Within DFT (r2SCAN), BaZn2Al2 (I4/mmm) is found to have a volume of 22.2 Å³/atom.
Within DFT (r2SCAN), Ca4Au10In3 (Cmce) is found to have a real part ε_1 of the complex permittivity for 633 nm light of -17 and an imaginary dielectric function ε_2(633 nm) of 17.
Within DFT (r2SCAN), Hf2BiSb (P4mm) is found to have a magnitude of the Sb quadrupole coupling constant of 86.0 MHz and a position of the highest-frequency peak in the antimony NQR spectrum of 25.8 MHz.
NbNi3Zn2 (P4/mmm) was studied in DFT (r2SCAN), where its electronic density of states at the Fermi level N(E_F) equals 0.48 per eV per atom.
Within r2SCAN+rVV10, CuInTeS (Cc) is found to have an EFG tensor eigenvalue V_zz for Cu of -2.69 ×10²¹ V/m², an EFG asymmetry parameter η at the Cu site of 0.89, a magnitude of the Cu quadrupole coupling constant of 14.3 MHz, a position of the highest-frequency peak in the copper NQR spectrum of 8.04 MHz, an EFG tensor eigenvalue V_zz for In of 1.25 ×10²¹ V/m² and an EFG asymmetry parameter η at the In site of 0.24.
La4BiTeSe2 (P2/m) was studied in r2SCAN+rVV10, where its mean Bader atomic volume of lanthanum equals 24.3 Å^3, its mean Bader atomic volume of bismuth equals 44.6 Å^3, its mean Bader atomic volume of tellurium equals 42.2 Å^3 and its mean Bader atomic volume of selenium equals 33.8 Å^3.
La2Rh3IrSi4 (P-4m2) was studied in DFT (r2SCAN), where its average QTAIM charge of La equals 1.57 e, its average QTAIM charge of Rh equals -0.93 e, its average QTAIM charge of Ir equals -1.58 e and its average QTAIM charge of Si equals 0.31 e.
Y3FeC4 (Immm) was studied in r2SCAN with spin–orbit coupling, where its magnetic anisotropy constant K equals 0.46 MJ/m³ and its magneto-crystalline anisotropy energy E_MCA equals 0.32 meV per magnetic atom.
Within r2SCAN+rVV10, K4SnSiS6 (P1) is found to have an electron density-of-states effective mass of 1.2 m0, a N_C (300 K) of 3.2e+19 cm^-3, a gap to the next-higher conduction band of 0.84 eV, a hole effective mass of 7.3 m0, a m*_DOS,h of 9.4 m0 and an effective density of states in the valence band at 300 K of 7.2e+20 cm^-3.
Rb3KTl4Cl8 (R-3m) was studied in r2SCAN+rVV10, where its energy offset between the first and second valence bands equals 0.00 eV.
Sc6CoSn2 (P-62m) was studied in DFT (r2SCAN), where its volume equals 21.9 Å³/atom.
Cu2TiSb (P4/mmm) was studied in DFT (r2SCAN), where its elastic stiffness constant C11 equals 212 GPa, its elastic stiffness constant C12 equals 108 GPa, its elastic stiffness constant C13 equals 84.4 GPa, its elastic stiffness constant C33 equals 189 GPa, its elastic stiffness constant C44 equals 64.8 GPa and its elastic stiffness constant C66 equals 78.5 GPa.
C17H14ClN3O4 (C2/c) was studied in r2SCAN+rVV10, where its occupation n_2p per C atom equals 2.8, its occupied C 2p band center relative to the valence band maximum equals -4.88 eV, its occupation n_1s per H atom equals 0.7, its occupied H 1s band center relative to the valence band maximum equals -6.00 eV, its occupation n_2p per O atom equals 4.7 and its occupied O 2p band center relative to the valence band maximum equals -3.23 eV.
Within DFT (r2SCAN), Y3AgCd3Ga2 (P-62m) is found to have an average QTAIM charge of Y of 1.61 e, an average QTAIM charge of Ag of -0.89 e, an average QTAIM charge of Cd of -0.42 e and an average QTAIM charge of Ga of -1.34 e.
Within DFT (r2SCAN), WCo2Ni (P4/mmm) is found to have a formation energy of 0.13 eV atom⁻¹.
Within r2SCAN+rVV10, Ba6Bi2NS (Fm-3m) is found to have an EFG tensor eigenvalue V_zz for S of 0.00 ×10²¹ V/m².